First-principles data

(2×2) phase of fcc-site O on Ir(111) at 1/4 ML coverage, S atom (bonded to C, and to Ir of the surface) of intact adsorbed COS, 0.98 nm⁻² coverage by PBEsol ΔSCF on r2SCAN+rVV10 geometries (remark: its lab check passed, but had no case like this; at best metastable, as a reacted form is lower) → S 2p3/2 core-level binding energy (CLBE, Fermi-level reference, aligned to one measured peak) 161.38 eV
gas-phase reaction Y(NEtMe)3 + NH3 → Y(NH2)(NEtMe)2 + HNEtMe by ωB97M-V//PBE0-D3(BJ) (remark: not checked against measurements) → reaction enthalpy ΔH_r at T = 298 K -2.1 kJ/mol, reaction Gibbs free energy at 298 K and 1 bar -14 kJ/mol, reaction Gibbs free energy at 500 K and 1 bar -25 kJ/mol, reaction Gibbs free energy at 700 K and 1 bar -36 kJ/mol
splitting of CH2CH* into co-products CH2* and CH* on the (111) face of rhodium by RPBE//rev-vdW-DF2 → transition-state energy relative to the adsorbed reactant 0.94 eV
a-InGaZnO4 obtained at a quenching rate of 270 K ps⁻¹, Ga atom (neighbours O at 1.81, 1.87 and 1.92 Å; H at 1.62 Å; nearest metal Zn at 2.68 Å; 1.62 Å from the defect) at an O vacancy holding one H (charge -1; as H on metal; the missing O was bonded to 1 In, 1 Ga and 2 Zn; nearest metals Zn at 1.7 Å, Zn at 1.8 Å, Ga at 1.8 Å, In at 2.6 Å and Zn at 3.3 Å) by LAK on r2SCAN geometries (remark: such values missed their lab check; a learned potential made the glass; it may ionize in a larger cell; metals trap two of the electrons, and in HSE06 such forms are almost never as stable as charge +1) → C_Q(⁷¹Ga) 19.7 MHz, η (EFG) 0.74
an extra Sc atom in amorphous Si3N4, mean over cells' lowest sites by DFT-r2SCAN (remark: not checked against measurements; a learned potential made the glass; the guest binds to a flaw of the glass in some cells; charge or spin leaves the guest in some cells) → trap level E_t − E_v (+1/0) 2.24 eV
amorphous In-Ga-Zn-O (In:Ga:Zn = 1:1:2), Ga atom (bonded to 4 O; 3.53 Å from the defect) at interstitial H (charge -1; as H on metal; nearest metals Zn at 1.7 Å, Zn at 1.8 Å, Ga at 2.2 Å, Zn at 2.9 Å and Zn at 3.1 Å) by DFT-r2SCAN (remark: not checked against measurements; a learned potential made the glass; usually not the lowest form at this charge; includes a lasting rearrangement of the glass; without the cell's charged background, about 0.2 eV higher per unit of positive charge; with the core hole its sign may differ) → Ga 1s XPS binding energy shift (initial-state approximation) referenced to the mean of all Ga sites in the defect-free film -0.38 eV, ΔE_B(Ga 1s, initial state) with respect to the same site in the defect-free cell 0.04 eV
gaseous InMe(NH3), name: ammine(methyl)indium by ωB97M-V without VV10//ωB97X-D3(BJ) → magnitude of the dipole moment 3.49 D
Cu on Ta's site in amorphous Ru50Ta50, mean over sites by DFT-r2SCAN (remark: not checked against measurements; a learned potential made the glass; only 2 sites gave a value) → substitutional energy with respect to bulk copper and bulk tantalum 0.97 eV
the reaction AlH3I* + TiI3* → TiHI3* + AlH2I* on Al-terminated γ-TiAl(110) by RPBE//rev-vdW-DF2 (remark: this method puts whole depositions too far uphill; a bond is so stretched that an adsorbate may be little more than its pieces) → reaction energy with each species adsorbed separately -0.19 eV
monoclinic (P21/c) HfO2 with La on 6.25% of the cation sites, Gd on 6.25% of the cation sites and compensating vacancies on 3.12% of the O sites, stress-free, one quasi-random Hf28La2Gd2O62 cell by r2SCAN+rVV10 → average clamped static dielectric constant 18.5, ε_min^S (static, smallest principal value) 15.7, intermediate principal static dielectric constant at constant strain 19.4, maximum principal value of the clamped static dielectric tensor (constant strain) 20.5
InN (P63mc), γ-line for a rigid shift of 1/3[-12-10] on the (10-10) plane, interplanar spacing at the slip plane 2.08 Å, 3% tensile strain normal to the slip plane, work against the constant normal stress included by DFT-r2SCAN → slip vector magnitude 3.548 Å
ZrO2 (polar orthorhombic, Pca2_1) co-doped with Y on 6.25% and Ge on 3.12% of cation sites, with charge-compensating vacancies on 1.56% of the O sublattice, unstressed, one Zr29Y2GeO63 SQS, uniform polarization inversion, polar → tetragonal → reversed polar by r2SCAN+rVV10 → volume per cation site (TS) 34.17 Å^3, theoretical energy gap (at the transition state) 4.07 eV